| Formula | Symmetry | Method | Remark | ΔH_mix relative to HgGaSbTe (R3m) and HgGaAsTe (R3m) [meV per atom] |
|---|---|---|---|---|
| Hg3Ga3SbAs2Te3 | #8 | r2SCAN+SOC | doubtful: it includes the strain energy of another functional's geometry | -0.864 |
| Hg3Ga3Sb2AsTe3 | Cm | optB88-vdW | doubtful: it includes the strain energy of another functional's geometry | -0.870 |